Computed values

Within r2SCAN+rVV10, a surface O atom (bonded to H and 2 Hf, and to Hf of the adsorbate; level with the adsorbate-free surface's top heavy atom) beside the adsorbed product of the step O-Hf(C5H5)(NMe2)2* + H2O → O-Hf(C5H5)(NMe2)(OH)* + HNMe2 (earlier: HfCp(NMe2)3 binds at O-H and loses NMe2 as HNMe2) on hydroxylated monoclinic HfO2(001) surface (7.6 bridging OH/nm²) (adsorption density 0.95 nm⁻²) (remark: the product may have lower forms) is found to have a bond length O-H of 0.96 Å, a shortest bond length O-Hf of 2.18 Å, a longest bond length O-Hf of 2.26 Å and a bond length O-Hf (to the adsorbate) of 2.17 Å.

Hf on Al's site next to Li on Al's site in wurtzite AlN in P63mc (charge +1, spin 1, about Cs symmetry, nucleus: Al with 4 N at 1.87 to 1.89 Å, 1.89 Å from the atom with the most spin, mean of 2 alike, the higher in isotropic coupling's size of 2 such) was studied in HSE06 (remark: the isotropic part lacks core polarization), where its isotropic ²⁷Al hyperfine coupling a equals -14.2 MHz and its axial ²⁷Al hyperfine coupling b (A∥ = a + 2b) equals 0.57 MHz.

W on a Ni site at the Σ5 (310)[001] symmetric tilt grain boundary of CaF2-type NiSi2 (Γ = 1/0.92 atoms/nm²) was studied in PBEsol (remark: not checked against measurements; the solute relaxes over 1 Å off that site), where its segregation energy from a substitutional site in bulk NiSi2 (negative if bound) (most stable site) equals -0.88 eV.

Within HSE06, Si-site Tc (TcSi) in beta-Si3N4 in P6_3/m (charge +2, spin 1/2, about Cs symmetry, nucleus: N with 2 Si at 1.78 to 1.81 Å and 1 Tc at 1.82 Å, 1.82 Å from the atom with the most spin, mean of 2 alike) is found to have a net p spin on the atom (in its PAW sphere) of -0.010 electrons.

B-site Ir (IrB) in ZrB2 in P6/mmm was studied in optB86b-vdW on r2SCAN geometries (remark: not checked against measurements; may not be converged with the cell's size), where its solution energy (against bulk Ir and bulk B) equals 4.57 eV.

Within rev-vdW-DF2, the band of the Si-O stretch of O bonded to Hf and Si (mixed with the Hf-O stretch of O bonded to Hf and Si; one mode per cell) at the reacting site after the step O-HfCl3* + H2S → O-HfCl2(SH)* + HCl (earlier: HfCl4 binds at O-H and loses Cl as HCl) on α-cristobalite SiO2(101) with 4.9 single silanols per nm² (1.6 nm² cell) (remark: such values missed their lab check in r2SCAN+rVV10; the product may have lower forms) is found to have a harmonic wavenumber of 996 cm-1.

Within HSE06-D3(BJ) on r2SCAN+rVV10 geometries, a MgCl2-on-PtSe2 parallel bilayer in AbC CaB stacking (sites lettered from the bottom, anions in capitals) (stacking notation starts at the bottom, capitals mark anions, common in-plane lattice imposed on the layers) (remark: not checked against measurements) is found to have an electrostatic potential step (vacuum above minus below) of 75.4 mV.

Within HSE06, a V_O–2H complex near the o-HfO2(100)/a-SiO2 interface (located 0.3 Å inside the orthorhombic HfO2 layer from interface 1) (remark: one site in one model; includes a wider rearrangement of the stack; the passivant doesn't stay bonded at the defect; its depth differs with its charge; not checked against measurements) is found to have a binding energy (positive if bound) relative to 2 separate atoms of interstitial H 6.4 Å into the amorphous SiO2 (Fermi level at the VBM of orthorhombic HfO2) of 1.51 eV.

The complex formed by Zr-site Sr and O-site C (SrZr–CO) in monoclinic ZrO2 in P2_1/c (charge 0, on the O site with 3 Zr at 2.05 to 2.16 Å, atom: C with 2 O at 1.46 to 1.57 Å, 3 Zr at 2.18 to 2.45 Å and 1 Sr at 2.76 Å, part of the defect) was studied in HSE06 ΔSCF on r2SCAN geometries (remark: such values missed their lab check), where its core-level C 1s binding-energy shift (relative to interstitial C at charge +4) equals -6.77 eV.

Within r2SCAN-D4//ωB97X-D3(BJ), the product complex of the gas-phase abstraction Nb(CH3)3Cl2 + OH → Nb(CH2)(CH3)2Cl2 + H2O (doublet) (remark: not checked against measurements) is found to have an enthalpy at 298 K relative to the separated reactants of -102.3 kJ/mol.

Within r²SCAN, the complex formed by a H interstitial defect and Y-site Hf (H_i–Hf_Y) in bixbyite Y2O3 (ground-state structure at each charge state q) (remark: the pair may not be bound; its two charges lie on unlike sites or axes; not checked against measurements) is found to have a transition level above valence band (+2/0) of 2.34 eV, a pressure coefficient of the transition level's height above the valence band (+2/0) of -6 meV/GPa and a pressure coefficient of the transition level's depth below the conduction band (+2/0) of 33 meV/GPa.

Bi-for-Mo substitution in a freestanding 2H-phase MoTe2 monolayer was studied in rev-vdW-DF2 (remark: such values missed their lab check), where its transition level above valence band (-1/-2) equals 1.38 eV, its transition level below conduction band (-1/-2) equals -0.28 eV and its transition level relative to the vacuum level (-1/-2) equals -3.70 eV.

wurtzite-type Zn0.67Mg0.33O with strontium substituted on 16.7% of the cation sites (σ = 0, single SQS configuration, Zn24Mg16Sr8O48) was studied in PBEsol (remark: not checked against measurements), where its longitudinal sound speed along c at open circuit equals 6.16 km/s.

H on As's site in InAl3As4 in P-43m (an ordered alloy) was studied in r²SCAN, where its distance from the H atom to its nearest neighbour, Al (charge +2) equals 1.75 Å, its displacement of the H atom from the lattice site (charge +2) equals 0.99 Å, its distance from the H atom to its nearest neighbour, Al (charge 0) equals 1.87 Å, its displacement of the H atom from the lattice site (charge 0) equals 1.34 Å, its distance from the H atom to its nearest neighbour, Al (charge -1) equals 1.56 Å and its displacement of the H atom from the lattice site (charge -1) equals 1.17 Å.

the gas-phase protolysis Al(OH)2F + H2O → Al(OH)3 + HF was studied in CCSD(T)//ωB97X-D3(BJ), where its reaction enthalpy at 298 K equals 45.3 kJ/mol.

Within r2SCAN on r2SCAN+rVV10 geometries, a Si atom (bonded to N and 3 C) of intact adsorbed SiMe3(NMe2) on bare zinc-blende ZnS(110) (adsorption density 0.82 nm⁻²) is found to have a Bader charge of Si (ground state) of 2.85 e, a Bader charge of Si (with the core hole, counting its charge) of 2.04 e and an adsorbate's gain of Bader electrons with the core hole (which overstates the charge transfer) of 0.11.